The (103) surface of LaNi2Sn2 (space group I4/mmm) (ending in Ni over Sn) was studied in r2SCAN, where its isotropic part of the surface stress tensor (positive for tension) equals -0.4 N/m.
Within r2SCAN+rVV10, Ge2SiS4 (1 0 0) (space group P21/c, No. 14) (Ge termination above S) is found to have an isotropic part of the surface stress tensor (positive for tension) of 0.0 N/m.
Within r2SCAN, the (31-3) surface of Sc3Au2Ga4 (space group C2/m) (ending in Sc3Au2Ga4 over Sc3Au2Ga4) is found to have an isotropic part of the surface stress tensor (positive for tension) of 2.3 N/m.
Within r2SCAN, ScCoP (1 0 0) (space group Pnma, No. 62) (Sc termination above Co) is found to have an isotropic part of the surface stress tensor (positive for tension) of 0.6 N/m.
Within r2SCAN, Sr2RhO4 (1 0 1) (space group I41/acd, No. 142) (O termination above SrO and Rh) is found to have an isotropic part of the surface stress tensor (positive for tension) of 0.6 N/m.
ThPS (1 0 0) (space group P4/nmm, No. 129) (ThPS termination above ThPS) was studied in r2SCAN, where its isotropic part of the surface stress tensor (positive for tension) equals 0.5 N/m.
Within r2SCAN, La2Ir3Ge5 (0 1 0) (space group Ibam, No. 72) (Ge termination above Ir) is found to have an isotropic part of the surface stress tensor (positive for tension) of 1.4 N/m.
The (110) surface of MgZr3N (space group Pm-3m) (ending in half a plane of Zr over MgZrN) was studied in r2SCAN, where its isotropic part of the surface stress tensor (positive for tension) equals 1.0 N/m.
Within r2SCAN, L21 Ni2TiIn (1 1 1) (a half-occupied layer of In termination above Ni) is found to have an isotropic part of the surface stress tensor (positive for tension) of 3.3 N/m.
The (001) surface of TmZnSn2 (space group P4/nmm) (ending in half a plane of Sn over Tm) was studied in r2SCAN, where its isotropic part of the surface stress tensor (positive for tension) equals -0.1 N/m.
The (001) surface of Bi3PS3 (space group P21/m) (ending in S over Bi2P) was studied in r2SCAN+rVV10, where its isotropic part of the surface stress tensor (positive for tension) equals 0.0 N/m.
The (101) surface of GdRhSi (space group Pnma) (ending in Gd2Si over Rh) was studied in r2SCAN, where its isotropic part of the surface stress tensor (positive for tension) equals 1.6 N/m.